{"compound": "orthorhombic DyLiO2", "space_group": "Pnma", "method": "r2SCAN0", "static ε_r": 13.3}
{"compound": "monoclinic Mn3Ca2O8", "space_group": "C2/m", "system": "(31-1) surface plane", "method": "r²SCAN", "surface energy per unit area [J m-2]": 0.98}
{"compound": "tetragonal Cu2SrSb2", "space_group": "P4/nmm", "method": "r2SCAN, from the optical spectrum", "free-carrier plasma frequency ω_p [eV]": 4.70}
{"compound": "chalcopyrite CuBS2", "method": "r2SCAN with independent particles and HSE06's gap, at long wavelengths", "static birefringence Δn (IPA)": 0.047, "n(0) (IPA)": 2.67}
{"compound": "monoclinic Ag2S3", "space_group": "C2/c", "method": "HSE06", "static ε_r": 7.3}
{"compound": "monoclinic InMgAgSe3", "space_group": "Cm", "method": "MPB, on r2SCAN+rVV10 with the gap of HSE06", "minimum pitch between two waveguides at 1550 nm [nm]": 1603}
{"compound": "orthorhombic VMnO4", "space_group": "Cmcm", "system": "temperature: 300", "method": "Boltzmann equation in r2SCAN+U", "remark": "without scattering by spins", "Tr(κ_ph)/3 at 300 K from the phonon Boltzmann equation at the r2SCAN+U level [W/m·K]": 6.44, "lattice thermal conductivity κ_l along the lowest-conductivity direction, calculated with r²SCAN+U at 300 K [W/m·K]": 5.18, "r2SCAN+U Boltzmann-transport phonon thermal conductivity anisotropy factor (highest/lowest direction) at T = 300 K": 1.37}
{"compound": "monoclinic Sc3SiSe2", "space_group": "C2/c", "method": "isotropic Eliashberg theory in r2SCAN", "T_c (iso. Eliashberg, r2SCAN, incl. any SOC correction) [K]": 0.0}
{"compound": "Na5Mg3Sb2O10", "space_group": "P1", "method": "r2SCAN+U", "E_form [eV/atom]": -2.17}
{"compound": "tetragonal ordered FeGe0.5Si0.5", "space_group": "P4/mmm", "method": "r2SCAN+rVV10, from the optical spectrum", "free-carrier plasma frequency ω_p [eV]": 3.78}
{"compound": "monoclinic Fe3MnCa4O10", "space_group": "P2_1/c", "method": "r2SCAN+U", "MFP above which phonons contribute half of κ_L at 300 K from the Boltzmann transport equation with r²SCAN+U [nm]": 30.8, "relative weight of four-phonon processes in the scattering of heat-conducting phonons at 300 K (r2SCAN+U Boltzmann transport) [%]": 6.2}
{"compound": "hexagonal AuYO2", "space_group": "P6_3/mmc", "method": "HSE06 with spin-orbit coupling", "signed inversion gap at the HSE06 level (positive if normal, negative if inverted) [eV]": 3.36, "energy gap E_g from HSE06 with spin-orbit interaction [eV]": 3.36, "HSE06 topological band gap [eV]": 0.00}